Crystal & Symmetry & Method & Result \\
\hline
Ag₄MgSc₃ & P4/mmm, no. 123 & DFT-r2SCAN & field gradient Vzz (Mg) -0.40 ×10²¹ V/m²; field gradient's asymmetry (Mg) 0.00; quadrupole coupling size (Mg) 1.94 MHz; highest NQR line (Mg) 0.583 MHz \\
Cs2CuBr2Cl2 & Cmce & r2SCAN+U+rVV10 & field gradient Vzz (Cs) 1.81 ×10²¹ V/m²; field gradient's asymmetry (Cs) 0.02; quadrupole coupling size (Cs) 0.150 MHz; highest NQR line (Cs) 0.032 MHz; field gradient Vzz (Cu) -10.4 ×10²¹ V/m²; field gradient's asymmetry (Cu) 0.08 \\
GaTe₆Y₃ & Cmc2₁, no. 36 & r2SCAN+rVV10 & field gradient Vzz (Ga) 2.77 ×10²¹ V/m²; field gradient's asymmetry (Ga) 0.52; quadrupole coupling size (Ga) 11.5 MHz; highest NQR line (Ga) 5.98 MHz \\
Ca2RhPdSn4 & Amm2 & DFT-r2SCAN & field gradient Vzz (Rh) -3.76 ×10²¹ V/m²; field gradient's asymmetry (Rh) 0.70; field gradient Vzz (Pd) -2.36 ×10²¹ V/m²; field gradient's asymmetry (Pd) 0.63; quadrupole coupling size (Pd) 37.6 MHz; highest NQR line (Pd) 10.6 MHz \\
YTi & Pbcm & DFT-r2SCAN & field gradient Vzz (Y) -3.59 ×10²¹ V/m²; field gradient's asymmetry (Y) 0.68; field gradient Vzz (Ti) 3.73 ×10²¹ V/m²; field gradient's asymmetry (Ti) 0.34; quadrupole coupling size (Ti) 22.3 MHz; highest NQR line (Ti) 4.72 MHz \\
Ca₃Fe₂Hf₂O₁₂Si & I4₁/acd, no. 142 & r2SCAN+U & field gradient Vzz (Fe) -5.93 ×10²¹ V/m²; field gradient's asymmetry (Fe) 0.52; field gradient Vzz (Hf) 22.2 ×10²¹ V/m²; field gradient's asymmetry (Hf) 0.54; quadrupole coupling size (Hf) 1805 MHz; highest NQR line (Hf) 375 MHz \\
ZrMo3B2C2 & Amm2 & DFT-r2SCAN & field gradient Vzz (Zr) 8.26 ×10²¹ V/m²; field gradient's asymmetry (Zr) 0.01; quadrupole coupling size (Zr) 35.1 MHz; highest NQR line (Zr) 10.5 MHz \\
InIr₄Ti₅ & P4/mmm, no. 123 & DFT-r2SCAN & field gradient Vzz (In) -12.4 ×10²¹ V/m²; field gradient's asymmetry (In) 0.00; quadrupole coupling size (In) 232 MHz; highest NQR line (In) 38.7 MHz \\